First-principles data

SiC in #186, wurtzite phase, under uniaxial tensile stress in the [0001] direction
functional: DFT (r2SCAN)
distance between the Si-C neighbours that the load stretches most (at 0% tensile strain): 1.897 Å
distance between the Si-C neighbours that the load stretches most (at 1% tensile strain): 1.911 Å
distance between the Si-C neighbours that the load stretches most (at 2.5% tensile strain): 1.934 Å
distance between the Si-C neighbours that the load stretches most (at 5% tensile strain): 1.977 Å
distance between the Si-C neighbours that the load stretches most (at 7.5% tensile strain): 2.028 Å
distance between the Si-C neighbours that the load stretches most (at 10% tensile strain): 2.086 Å